Hf2ZrNbN4 (P4/mmm), neutral N vacancy (next to 4 Hf and 2 Zr), 32-atom cell, from the pure elements by OFR2 (remark: doubtful: it includes the strain energy of another functional's geometry) -> ΔE_f 3.5 eV
Y3ScAg2 (P4/mmm), (101) surface, 17.0 Å film by DFT-PBEsol -> density of electronic states g(E) within roughly 0.2 eV on either side of the Fermi level 1.174 states/eV per atom
orthorhombic GaInAs2 (110) surface (Amm2), 8.7 Å thick layer by DFT-HSE06 -> density of electronic states g(E) within roughly 0.2 eV on either side of the Fermi level 0.228 states/eV per atom
monoclinic AlGa3P2Sb2 (Pm), neutral point defect P_Sb (next to 4 Ga), calculated in a cell of 32 atoms by GW (G0W0@r²SCAN) -> calculated largest energy gap near the Fermi level 0.660 eV, calculated ε(lowest unoccupied) − ε(highest occupied) 0.660 eV
In5GaPSb5 (Cm), neutral Sb vacancy (site 2 of 5), 36-atom cell, from the pure elements by PET-OMAD-S (machine-learned potential) -> ΔE_f 1.9 eV
CaGa2Al2 (P4/nmm), (100) surface, 6.4 Å film by rVV10 (remark: doubtful: it includes the strain energy of another functional's geometry) -> surface energy per unit area 0.8 J m⁻²
TaSn3S4Se4 (P2/m), Te substituting for S (next to 2 Sn and 1 Ta), 1 in 8 by PET-MAD-S 1.6 (machine-learned potential) (remark: doubtful: it includes the strain energy of another functional's geometry) -> substitutional energy 0.8 eV
tetragonal In3NiSc4 (P4/mmm), point defect Sn_In (site 1 of 2), 1 out of 12 by r²SCAN+rVV10 -> density of electronic states g(E) within roughly 0.4 eV on either side of the Fermi level 0.518 states/eV per atom, degree of spin polarisation around E_F 20.27 %, highest spin moment of any atom 0.494 Bohr magnetons
tetragonal MnV2GeN (I4/mcm) by DFT-PBEsol -> calculated density 7.042 g/cm³, nearest-neighbor distance averaged over all atoms 2.061 Å, lattice parameter a 5.348 Å, unit-cell parameter c 8.030 Å, average distance d_avg from V to the 2 nearest atoms 1.932 Å
monoclinic In6NSb2PAs2 (Cm) by PET-MAD-S 1.6 (machine-learned potential) -> speed of sound (longitudinal, polycrystalline) 3.915 km s⁻¹, transverse wave speed c_T in a polycrystalline solid 2.001 km s⁻¹, elastic Debye temperature θ_D 221.7 K
SrMgGe (Pnma), (100) surface, 11.6 Å film by DFT-PBEsol -> surface energy per unit area 1.1 J m⁻²
tetragonal RhCuLaGe2 (I-4m2) by r²SCAN+SOC -> calculated bandgap energy 0.0 eV
Nb2AlC MAX phase (P63/mmc), Pd substituting for Nb, 1 in 16 by PET-OMat-S (machine-learned potential) -> substitutional energy 1.8 eV
rhombohedral Ga2Ta5C3 (R-3m) by vdW-DF2 -> density of electronic states g(E) within roughly 0.4 eV on either side of the Fermi level 0.290 states/eV per atom
WC-type RuB (11-20) surface, 8.5 Å thick layer by optPBE-vdW -> density of electronic states g(E) within roughly 0.2 eV on either side of the Fermi level 0.523 states/eV per atom
orthorhombic MgCa2S3 (Immm) by optB88-vdW -> strong optical absorption onset E_onset at 10 μm⁻¹ 3.672 eV, optical reflectivity at a wavelength of 589 nm 18.66 %, real refractive index (589 nm) 2.521, extinction coefficient at 589 nm 0.000, real refractive index (193 nm) 2.456, extinction coefficient at 193 nm 1.845
tetragonal In3Pt12Mn (P4/mmm) by DFT-PBEsol -> lattice parameter a 3.967 Å, unit-cell parameter c 15.82 Å
tetragonal CuPd6As (100) surface (I4/mmm), 8.1 Å thick layer by DFT-r2SCAN -> work function Φ 4.9 eV
monoclinic W2Ti2C3 (010) surface (C2/m), 7.6 Å thick layer by DFT-PBEsol -> density of electronic states g(E) within roughly 0.2 eV on either side of the Fermi level 0.602 states/eV per atom
tetragonal Al16Ir2TiHf3 (I4mm) by r²SCAN+D3(BJ)-ATM -> cell volume per atom 16 Å³ per atom
trigonal Zn3CdSe2Te2 (P3m1), point defect In_Cd, 1 out of 4 by DFT-HSE06 -> calculated largest energy gap near the Fermi level 0.895 eV, calculated ε(lowest unoccupied) − ε(highest occupied) 0.000 eV
Ir7Rh3 (C2/m), (010) surface, 5.7 Å film by DFT-HSE06 -> density of electronic states g(E) within roughly 0.2 eV on either side of the Fermi level 0.947 states/eV per atom
TaW2Mo8 (C2/m), (001) surface, 17.8 Å film by DFT-HSE06 (remark: doubtful: it includes the strain energy of another functional's geometry) -> surface energy per unit area 3.7 J m⁻²
trigonal NiPdCo4 (11-20) surface (P3m1), 6.3 Å thick layer by DFT-PBEsol -> nearest-neighbor distance averaged over all atoms 2.389 Å, extent of the slab's atomic coordinates along the surface normal 5.566 Å, separation of the closest pair of atoms 2.337 Å
trigonal In2TaTi3C2 (P3m1), point defect Nb_Ta, 1 out of 4 by vdW-DF2 (remark: doubtful: it includes the strain energy of another functional's geometry) -> substitutional energy -0.1 eV
rock-salt HfC (Fm-3m), F substituting for C, 12.5% F by DFT-PBEsol -> density of electronic states g(E) within roughly 0.4 eV on either side of the Fermi level 0.235 states/eV per atom
zircon-type VScO4 (I4_1/amd), point defect Pt_Sc, 1 out of 6 by DFT (LDA) (remark: doubtful: it includes the strain energy of another functional's geometry) -> substitutional energy 10.9 eV
AuCu14Zn (Amm2), neutral Cu vacancy (site 1 of 7), 48-atom cell by DFT-PBEsol -> density of electronic states g(E) within roughly 0.4 eV on either side of the Fermi level 0.304 states/eV per atom
tetragonal InNb (I4/mmm), neutral point defect N_i, calculated in a cell of 24 atoms by DFT-HSE06 -> density of electronic states g(E) within roughly 0.4 eV on either side of the Fermi level 0.406 states/eV per atom
zircon-type CrPrO4 (110) surface, 10.2 Å thick layer by DFT-PBEsol -> nearest-neighbor distance averaged over all atoms 1.801 Å, extent of the slab's atomic coordinates along the surface normal 9.555 Å, separation of the closest pair of atoms 1.667 Å
orthorhombic Ca2LiNa3N2I2 (Fmmm), point defect Sb_Ca, 1 out of 6 by DFT-PBEsol -> M_tot per cell 1 Bohr magnetons, highest spin moment of any atom 0.166 Bohr magnetons
orthorhombic SnIr6Ge2B6 (Fmmm) by optPBE-vdW (remark: doubtful: it includes the strain energy of another functional's geometry) -> mixing enthalpy with respect to I4/mmm Ir2GeB2 and I4/mmm Ir2SnB2 8.161 meV atom⁻¹